{"formula": "Pd-Pt-In compound PdPtIn2", "sg": "Fm-3m, cubic", "case": "at the lattice parameters of PdNiIn2", "xc": "DFT (r2SCAN)", "mean nearest-neighbour distance [Å]": 2.771, "average of the 8 shortest interatomic distances from the Pt site [Å]": 2.771}
{"formula": "InGaNBi", "sg": "P3m1, trigonal", "xc": "DFT-PBEsol", "volume per atom [Å3/atom]": 21.9}
{"formula": "lithium gallium chloride (LiGaCl4)", "sg": "I-4, tetragonal", "xc": "BEEF-vdW", "remark": "doubtful: it relaxed to a cell whose proportions differ from the given one's by over 8%", "volume per atom [Å3/atom]": 28.1}
{"formula": "Mg-Rh-In compound MgRh2In", "sg": "Fm-3m, cubic", "xc": "DFT (LDA)", "electronic DOS in a window of about ±0.2 eV centered on the Fermi energy [states/eV per atom]": 0.322, "⟨vF⟩ [10⁵ m/s]": 7.057}
{"formula": "magnesium indium selenide (MgIn2Se4)", "sg": "I-42m, tetragonal", "case": "ε_biax = +1.6% in the (110) plane", "xc": "HISS", "remark": "without LO-TO splitting", "highest optical phonon frequency at Γ [cm⁻¹]": 276}
{"formula": "barium gallium indium sulfide (BaGaInS4)", "sg": "P4/nbm, tetragonal", "case": "at the lattice parameters of SrGaInS4", "xc": "r2SCAN+rVV10", "calculated band gap [eV]": 2.72}
{"formula": "1T-SnSe2", "sg": "P-3m1", "case": "+1.5% shear strain between [11-20] and [1-100]", "xc": "optB88-vdW", "calculated lowest direct band-gap energy E_dir [eV]": 0.445, "experiment": "unstrained SnSe2 (CdI2 type, P-3m1): smallest direct gap 1.97 eV (single crystal, 77 K, allowed direct transitions, optical absorption edge)"}
{"formula": "Ba-Mg-Zn-Al compound BaMgZnAl", "sg": "F-43m, cubic", "case": "at 1.5 GPa", "xc": "HISS+SOC", "electronic DOS in a window of about ±0.2 eV centered on the Fermi energy [states/eV per atom]": 0.404, "⟨vF⟩ [10⁵ m/s]": 7.972}